Simulation summary

[rev-vdW-DF2//r2SCAN+rVV10] low-cristobalite SiO2(101) with 4.9 F per nm², ligand transfer F* + SiBr(CH3)3 → Br* + SiF(CH3)3, which hands Br to a top Si atom (originally bonded to 3 O and 1 F), 1.63 nm² cell (remark: r2SCAN+rVV10 missed its lab check on barriers): activation barrier (from the adsorbed state) = 1.84 eV, transition-state energy (relative to the separated reactants) = 1.47 eV, reverse barrier (from the adsorbed products) = 1.58 eV, overall barrier (largest rise from any state to a later one, desorption included) = 1.84 eV
[rev-vdW-DF2//r2SCAN+rVV10] Ge(111), with one H on each top Ge atom, etch step (*Ge)Ge(OH)3 + HCl(g) → *GeH + GeCl(OH)3(g) (HCl breaking the last Ge-Ge back bond), 1.25 nm² cell (remark: r2SCAN+rVV10 missed its lab check on barriers): activation barrier (from the adsorbed state) = 1.48 eV, transition-state energy (relative to the separated reactants) = 1.04 eV, reverse barrier (from the adsorbed products) = 1.18 eV
[HSE06-D3(BJ)//r2SCAN+rVV10] 2×1-reconstructed clean Si(001), reaction PH2C(CH3)3(g) → PHC(CH3)3* + H* (dissociative adsorption) at facing atoms of two dimer rows (bare Si and bare Si), 2.36 nm² cell (remark: r2SCAN+rVV10 missed its lab check on barriers; a state with two lone dangling bonds may have a lower, spin-polarized form): activation barrier (from the adsorbed state) = 0.71 eV, transition-state energy (relative to the separated reactants) = -1.31 eV, reverse barrier = 1.00 eV
[HSE06-D3(BJ)//r2SCAN+rVV10 with a ωB97M-V cluster correction] β-Si3N4(0001) with 6.0 NH2 and 6.0 NH per nm², etch step (*N)ZrF3 + HF(g) → *NH + ZrF4(g) (HF breaking the last Zr-N back bond; once the site has reacted with 2 HF; Zr in place of the reacting Si atom; the site also has a dative bond to *NH2), 1.50 nm² cell (remark: r2SCAN+rVV10 missed its lab check on barriers): activation barrier (from the adsorbed state) = 1.22 eV